formula, space group, system, method, remark, result, expt.
tantalum tungsten selenide (TaW3Se8), Pmm2, "(010) biaxial strain, ε = +3%", DFT-LDA, doubtful, density of states within about 0.4 eV of the Fermi level 0.253 states/eV per atom, -
ordered W0.75Mo0.25O3, I4mm, uniaxially strained by +1% along [110], DFT-LDA, -, volume 13.7 Å³ per atom, -
ordered ZnSe0.5Te0.5, P-4m2, uniaxially strained by +1% along [110], GGA-PBE, -, mean transverse strain -0.352 %, -
barium aluminum tin oxide (BaAl2SnO6), R32, -, GGA-PBEsol, -, formation energy -2.44 eV per atom, -
HfSiCSn, P3m1, -, GGA-PBE, -, formation energy 0.37 eV per atom, -
SnSi3O8, Immm, -3% biaxial strain in the (001) plane, HSE06@PBE, -, theoretical band gap 6.04 eV, -
Ge4Se3Te, P4mm, -, r²SCAN, -, hole mass (harmonic mean over directions) 0.086 m_e, -
SnGe3Si2N8, Pm, -, PET-MAD-S 1.6 (machine-learned potential), -, elastic Debye temperature 578.6 K, -
ordered In0.5Ga0.5As, P-4m2, constrained to the InGaP2 lattice, r²SCAN, -, electron effective mass 0.07 electron masses, -
lithium titanium oxide (LiTiO2), R-3m, -, SevenNet-l3i5 (machine-learned potential), -, volume 11.5 Å³ per atom, -
AsI3, R-3, "ε = +2% along [1-100], all other strain components zero", LAK, -, theoretical smallest direct gap 2.464 eV, -
intermetallic IrCo2NiCu4, P4/mmm, -, PET-OMat-S (machine-learned potential), -, elastic constant C44 135.2 GPa; Poisson's ratio (Hill average) 0.387, -
GaIn3Te2Se2, -, "sheet, uniaxial strain of +2% in the sheet plane, transverse to the shortest primitive vector, no Poisson relaxation", SCAN, -, theoretical smallest direct gap 1.522 eV, -
intermetallic Ru3Rh, Pm-3m, "(110) biaxial strain, ε = +2%", GGA-PBEsol, -, lowest optical phonon at the zone centre (negative if imaginary) 76.71 cm⁻¹, -
lead zirconium tin oxide (Pb2ZrSnO6), P4mm, "ε = -3.6% along [001], all other strain components zero", GGA-PBEsol, -, electron effective mass 0.31 electron masses, -
Ba2Au3Sc3O8, R32, -, GGA-PBE, -, formation energy -1.83 eV per atom, -
As2Sb2S3Te3, Cm, -, PBE+D3(BJ), -, density 5.730 g/cm³; mean distance to the nearest neighbour 2.683 Å; lattice constant a 19.07 Å; lattice constant b 3.944 Å; lattice constant c 6.794 Å; β of the conventional cell 98.28 °, -
lead zinc tin sulfide (PbZnSnS4), R3m, constrained to the PbZnGeS4 lattice, DFT-LDA, -, density of states within about 0.2 eV of the Fermi level 0.274 states/eV per atom, -
chromium titanium nitride (CrTiN2), P4/mmm, uniaxially strained by -1% along [001], GGA-PBE, -, "density of states within about 0.2 eV of the Fermi level 0.344 states/eV per atom; mean Fermi velocity 5.353 10⁵ m/s; spin polarisation near the Fermi level -13.91 %; largest spin moment on one atom 2.300 μB; energy relative to the unstrained cell 1.951 meV/atom; uniaxial stress, positive in tension -6.022 GPa", -
C14 Fe2Hf, P63/mmc, at 5 GPa, GGA-PBE, -, volume 13.7 Å³ per atom, -
intermetallic MgTi, R-3m, -, DFT-LDA, without LO-TO splitting, highest zone-center phonon 280 cm⁻¹, -
zinc cadmium copper oxide (ZnCdCuO3), P4mm, -, HSE, "doubtful: a missing or small moment may come from starting with too little spin, or none", magnetic moment 0.00 μB per atom, -
magnesium ruthenium oxide (Mg2RuO4), Cmce, -, SCAN, doubtful: it includes the strain energy of another functional's geometry, formation energy -1.90 eV per atom, -
Ru3PtGeSi3, Pm, constrained to the PtNi3GeSi3 lattice, GGA-PBE, -, density of states within about 0.2 eV of the Fermi level 0.617 states/eV per atom, -
scandium gallium aluminum nitride (Sc2GaAl2N5), R-3m, -, GGA-PBEsol, -, density 4.859 g/cm³; mean distance to the nearest neighbour 2.115 Å; lattice constant a 3.018 Å; lattice constant c 36.87 Å; mean distance from the Ga site to its 6 nearest neighbours 2.135 Å, -
gold gallium fluoride (AuGaF4), Cmmm, -, r2SCAN+D3(BJ), -, formation energy -1.96 eV per atom, -
intermetallic Fe2MnPd3Ni2, Pmmm, -, GGA-PBEsol, not the ground state, density of states within about 0.2 eV of the Fermi level 0.940 states/eV per atom; spin polarisation near the Fermi level -3.93 %; largest spin moment on one atom 2.787 μB, -
vanadium tin sulfide (VSnS4), P3m1, "(0001) biaxial strain, ε = +1%", PET-OMat-S+D3(BJ) (machine-learned potential), -, "energy relative to the unstrained cell 1.696 meV/atom; mean in-plane stress, positive in tension 1.353 GPa", -
Ba3S2Se, P-6m2, -, GGA-PBEsol, -, elastic Debye temperature 225.6 K, -
tetragonal ZrOS, P4/nmm, -, GGA-PBEsol, -, lattice constant a 3.569 Å; lattice constant c 6.329 Å; density 5.737 g/cm³; mean distance to the nearest neighbour 2.357 Å; shortest distance from O to its first shell of neighbours 2.176 Å; longest distance from O to its first shell of neighbours 2.176 Å, ZrOS (phase not stated): density 4.87 g/cm³
HfSi5C5Sn, P3m1, -, SevenNet-l3i5 (machine-learned potential), -, volume 13.2 Å³ per atom, -
ordered AlAs0.5Sb0.5, P3m1, -, GW (G₀W₀@PBE), -, theoretical band gap 0.84 eV, -